* Si-I, F at an interstitial site adjacent to a substitutional Au dopant (Fᵢ–Au_Si), charge -1, spin 1/2, about Cs symmetry, nucleus: Si with 3 Si at 2.31 to 2.33 Å and 1 Au at 2.34 Å, 4.03 Å from the atom with the most spin, mean of 2 alike: HSE06 (remark: sensitive to the k-mesh; the isotropic part lacks core polarization) principal ²⁹Si hyperfine value (smallest in size) 0.04 MHz, principal ²⁹Si hyperfine value (middle in size) -1.37 MHz, principal ²⁹Si hyperfine value (largest in size) -19.5 MHz
* Al3Sc [Pm-3m], antisite disorder, long-range order parameter 0.00, where 1 is ordered and 0 random, atoms at rest, averaged over directions: PBEsol + Kubo-Greenwood (remark: not checked against measurements; the lattice partly rebuilt itself on relaxing; a cell changed shape, which a film might not allow) residual resistivity 98.1 μΩ cm
* LuAgSn [P6̄2m], r2SCAN structure: r²SCAN + spin-orbit coupling + Boltzmann transport with a constant mean free path (remark: the same calculation in r2SCAN missed its lab check; so anisotropic that a polycrystal's value can lie far from the mean) ordinary weak-field Hall coefficient at 295 K (negative if electron-like) (field along a) -28.0 ×10⁻¹⁰ m³/C, ordinary weak-field Hall coefficient at 295 K (negative if electron-like) (field along c) 51.6 ×10⁻¹⁰ m³/C, ordinary weak-field Hall coefficient at 295 K (negative if electron-like) (averaged over directions) -1.43 ×10⁻¹⁰ m³/C
* the first transition state in the aqueous cleavage of the Si-C bond of Si(CH3)3-CH3 (a cluster model of a low-k organosilicate) by acid hydrolysis with H3O⁺, 3 further explicit waters, etchant at 1 mol/L, dissociative path; at this point: Si-C breaks and H transfer: B3LYP-D4/C-PCM Si-C distance (bond to the leaving group) 2.031 Å, magnitude of the imaginary frequency 904 cm-1
* CH₃* on Ir(111) at a CH₃ precoverage of 7.8 nm⁻², 1.03 nm² cell: rev-vdW-DF2 (remark: this method missed its lab check on clean surfaces) adsorption energy (negative if bound) -1.18 eV, change in adsorption energy from the clean surface (positive if weaker) 1.04 eV
* α-cristobalite SiO2(101) with 4.9 single silanols per nm², O atom (in C5H14InO; bonded to H, C and In; accepting an H bond from O, donating an H bond to O) of reacted InMe2(OiPr) (turned into C5H14InO (with H from the slab, on O)), coverage 0.61 per nm²: r²SCAN+rVV10 (remark: other products may be lower) bond length O-H 0.99 Å, bond length O-C 1.46 Å, bond length O-In 2.35 Å, hydrogen-bond length from H to its acceptor (accepted from O) 1.88 Å, hydrogen-bond length from H to its acceptor (donated to O) 1.78 Å, height above the adsorbate-free surface's top heavy atom 1.4 Å
* rutile-type IrO₂: RPBE + Boltzmann transport (remark: the same calculation in r2SCAN missed its lab check) phonon-limited resistivity at 295 K (along a) 8.19 μΩ cm, phonon-limited resistivity at 295 K (along c) 13.4 μΩ cm, phonon-limited resistivity at 295 K (averaged over directions) 9.41 μΩ cm
* the gas-phase dissociation ZrCl3(NH2) → ZrCl3 + NH2: B2GP-PLYP-D3(BJ)//ωB97X-D3(BJ) (remark: not checked against measurements) bond dissociation energy at 0 K 4.28 eV
* gas-phase ion-pair formation e⁻ + Mo(NtBu)F2 → MoF2⁻ + NtBu⁺ (rearranged) + e⁻: B2GP-PLYP-D3(BJ)//ωB97X-D3(BJ) (remark: not checked against measurements; a ground state's spin is unsure) thermochemical threshold energy at 0 K 9.81 eV
* Al at the (213̄1) twin interface of hcp Ru, one solute atom per 0.93 nm²: r2SCAN (remark: not checked against measurements; the host has moments that may be an artifact) free-surface segregation energy from a substitutional site in bulk Ru (negative if bound) (solute at its most stable site on either fracture surface) -1.47 eV
* elementary step MoH₂* + * → MoH* + H* on Mo₃Si(110) with Si termination: r²SCAN+rVV10//rev-vdW-DF2 (remark: the same calculation in rev-vdW-DF2 missed its lab check) activation barrier from the adsorbed reactant 0.23 eV
* amorphous In-Ga-Zn-O (In:Ga:Zn = 4:2:3), O atom (bonded to 2 In and 2 Zn at 1.95 to 2.24 Å), defect-free, quenched sample 2: r²SCAN with semicore states (remark: such values missed their lab check; a learned potential made the glass) quadrupole coupling C_Q of ¹⁷O 1.43 MHz
* a shorted capacitor of wurtzite GaN (0001) between N-ended WN(0001) electrodes, 8 cation planes thick, NiAs-type WN strained to fit the film, abrupt single-domain model: r²SCAN+rVV10 (remark: this method missed its lab check; an electrode reconstructed; includes any change in the interface's bonding) change in the electron barrier on polarization switching (pointing away from the electrode minus toward it) -0.08 eV, change in the electron barrier on polarization switching (pointing away from the electrode minus toward it, scaled to a thick film) -0.08 eV, effective screening length -0.003 Å
* unimolecular gas-phase decomposition of FeCl₂(CO) to FeCl₂ + CO: r²SCAN-D4//ωB97X-D3(BJ) (remark: not checked against measurements) bond dissociation energy at 0 K 0.76 eV
* wurtzite AlN with In on 16.7% of the cation sites, (0001) film at -1% biaxial strain, one quasi-random Al40In8N48 cell: PBEsol (remark: not checked against measurements) longitudinal sound speed along c at open circuit 9.51 km/s
* the aqueous cleavage of the Si-O bond of Si(SiH3)3-OH (a cluster model of silicon) by F⁻, 3 further explicit waters, etchant at 1 mol/L, associative path: LC-ωPBE-D3(BJ)/SMD//B3LYP-D4 (remark: this method missed its lab check; the change with temperature is unreliable) log10 of the Eyring rate per bond in s⁻¹ (80 °C, 1 mol/L of etchant) -1.7
* amorphous In-Ga-Zn-O (In:Ga:Zn = 3:1:1), Zn atom (bonded to 5 O; to 4 O without the defect; 3.68 Å from the defect) at an O vacancy holding one H (charge -1; as H on metal; the missing O was bonded to 2 In and 1 Zn; nearest metals In at 1.6 Å, In at 2.1 Å, In at 2.2 Å, Zn at 2.6 Å and Zn at 3.1 Å): LAK on r²SCAN geometries (remark: such values missed their lab check; a learned potential made the glass; it may ionize in a larger cell; metals trap two of the electrons, and in HSE06 such forms are almost never as stable as charge +1) quadrupole coupling C_Q of ⁶⁷Zn -15.7 MHz
* the reaction 4 IrF6(g) + 11 SiH3CH3(g) → Ir4Si5(s) + 6 SiF4(g) + 11 H2(g) + 11 CH4(g): rev-vdW-DF2 (remark: this method missed its lab check, putting depositions too far uphill) electronic reaction energy -64.36 eV, reaction free energy with each gas at 1 bar (200 °C) -70.13 eV, reaction free energy with each gas at 1 bar (300 °C) -71.37 eV, reaction free energy with each gas at 1 bar (400 °C) -72.61 eV
* reaction of Co(CO)₄(g) with 2 SiHCl₃(g) and 2 H₂(g) to give CoSi₂(s), 4 CO(g) and 6 HCl(g): rev-vdW-DF2 (remark: this method missed its lab check, putting depositions too far uphill) electronic reaction energy 5.41 eV, reaction free energy with each gas at 1 bar (200 °C) 2.02 eV, reaction free energy with each gas at 1 bar (300 °C) 1.36 eV, reaction free energy with each gas at 1 bar (400 °C) 0.71 eV
* HCN adsorbate on the Ni/Si-terminated NiSi(111) facet: detailed balance with unit sticking on rev-vdW-DF2 (remark: this method missed its lab check on binding energies) log10 of the desorption rate constant in s⁻¹ (200 °C) -4.6, log10 of the desorption rate constant in s⁻¹ (300 °C) -0.8, log10 of the desorption rate constant in s⁻¹ (400 °C) 1.9
* EtSH adsorbed on Si0.5Ge0.5(100)-(2×1), with one H on each dimer atom, coverage 0.82 per nm², intact: r²SCAN+rVV10 (remark: one random arrangement of the alloy) net Bader charge on the adsorbate 0.00 e, vacuum level shift on adsorption -0.33 eV
* F-43m SiGe containing 7.3×10²⁰ cm⁻³ of Bi_Si defects (3.12% of Si sites), ordered alloy, periodic array of neutral dopants, at the undoped r2SCAN lattice, no spin-orbit coupling: LAK on r²SCAN geometries (remark: not checked against measurements) energy of the conduction valley at L relative to the band edge (undoped host) 0.451 eV, change on doping in the energy of the conduction valley at L relative to the band edge 0.007 eV
* reaction H2* → 2 H* on Al-terminated θ-CuAl2(001): harmonic transition-state theory on r²SCAN+rVV10//rev-vdW-DF2 (remark: the same calculation in rev-vdW-DF2 missed its lab check on barriers) log10 of the forward rate constant in s⁻¹ (200 °C) 4.7, log10 of the forward rate constant in s⁻¹ (300 °C) 5.5, log10 of the forward rate constant in s⁻¹ (400 °C) 6.1, log10 of the backward rate constant in s⁻¹ (300 °C, per site at unit coverages) 7.6, log10 of the reaction probability per collision from the gas (300 °C) -5.8
* gas-phase dissociative electron attachment e⁻ + GaCl2(OPh) → GaCl2⁻ + OPh: ωB97M-V//ωB97X-D3(BJ) (remark: not checked against measurements) thermochemical threshold energy at 0 K -0.24 eV
* Si0.5Ge0.5(100)-(2×1), with one Cl on each dimer atom versus amorphous SiO2 with 4.1 OH per nm², initial uptake of SiHCl3 with no inhibitor, precursor at 10 Pa: transition-state theory on r²SCAN+rVV10 (no better than guessing on published processes) (remark: this method missed its lab check on sticking probabilities; first steps on ideal surfaces, not a film's selectivity; one patch of a glass that a learned potential made; the limits are for a further step that takes 1 s or no time; the slab has a lower form; this approach missed its lab check on selectivity; uptake on Cl-terminated SiGe may be too low) lower limit of log10 of the uptake rate on Cl-terminated SiGe over that on SiO2 (400 °C) -20.5, lower limit of log10 of the uptake rate on Cl-terminated SiGe over that on SiO2 (500 °C) -19.4, lower limit of log10 of the uptake rate on Cl-terminated SiGe over that on SiO2 (600 °C) -18.5, upper limit of log10 of the uptake rate on Cl-terminated SiGe over that on SiO2 (400 °C) -8.7, upper limit of log10 of the uptake rate on Cl-terminated SiGe over that on SiO2 (500 °C) -7.4, upper limit of log10 of the uptake rate on Cl-terminated SiGe over that on SiO2 (600 °C) -6.4
* gaseous TaCl4(O2CH), name: tetrachloro(formato)tantalum: B2GP-PLYP-D3(BJ)//ωB97X-D3(BJ) (remark: not checked against measurements) vertical ionization energy 11.28 eV, adiabatic ionization energy 10.23 eV, vertical electron affinity 2.09 eV, adiabatic electron affinity 2.37 eV, anion vertical detachment energy 2.64 eV
* the reaction Ta(CH3O)5* → Ta(CH3O)4* + CH3O* on Si-terminated TaSi2(10-12): RPBE//rev-vdW-DF2 energy of the transition state relative to the gas-phase reactant 0.87 eV
* wurtzite GaN [P63mc], B on N's site, with the pure elements as reservoirs: HSE06 (remark: not checked against measurements) formation energy with Fermi level in mid gap 5.30 eV, most stable charge with Fermi level in mid gap 0.00 e, formation energy with Fermi level at valence band top (charge +4) 0.14 eV, formation energy with Fermi level at valence band top (charge 0) 5.30 eV, formation energy with Fermi level at valence band top (charge -1) 7.03 eV, formation energy with Fermi level at valence band top (charge -2) 9.44 eV
* bare amorphous InGaZnO₄ substrate, Si atom (in Cl2HSi; bonded to H and 2 Cl, and to O of the surface) of reacted SiHCl3 (split into Cl2HSi (on O and Zn) and Cl (on Ga)), coverage 0.86 per nm²: PBEsol ΔSCF on r²SCAN+rVV10 geometries (remark: its lab check passed, but had no case like this; one small patch, and a learned potential made the glass; other products may be lower) core-level Si 2p3/2 binding energy (from the vacuum level of the adsorbate-free surface, calibrated to one measured line) 108.41 eV
* LaMo₆S₈ [R3̄], r2SCAN structure: r²SCAN + spin-orbit coupling + Boltzmann transport with a constant mean free path (remark: the same calculation in r2SCAN missed its lab check; so anisotropic that a polycrystal's value can lie far from the mean) apparent carrier density from the size of the mean Hall coefficient at 295 K 0.441 ×10²² cm⁻³, Hall mobility at 295 K per nm of mean free path 2.83 cm²/(V s)
* non-crystalline In-Zn oxide of metal composition In:Zn = 1:5, Zn atom (neighbours O at 1.94, 1.98 and 2.02 Å; H at 1.68 Å; nearest metal Zn at 2.97 Å; 1.68 Å from the defect) at interstitial H (charge 0; as H on metal; nearest metals Zn at 1.7 Å, Zn at 1.7 Å, In at 2.8 Å, Zn at 3.0 Å and In at 3.0 Å): LAK on r²SCAN geometries (remark: a learned potential made the glass; the structure isn't a minimum in HSE06; the isotropic part lacks core polarization; this form is never the stable one in HSE06) isotropic ⁶⁷Zn hyperfine coupling -6.3 MHz, principal ⁶⁷Zn hyperfine value (smallest in size) 1.3 MHz, principal ⁶⁷Zn hyperfine value (middle in size) -9.3 MHz, principal ⁶⁷Zn hyperfine value (largest in size) -11.1 MHz
* zincite (ZnO), Rh substitutional on Zn (Rh_Zn), net spin 1 μB at charge +2 and 2 μB at charge +1: r2SCAN mass-weighted displacement ΔQ between the charge states (+2/+1) 2.48 amu^½ Å, largest displacement of an atom between the charge states (+2/+1) 0.22 Å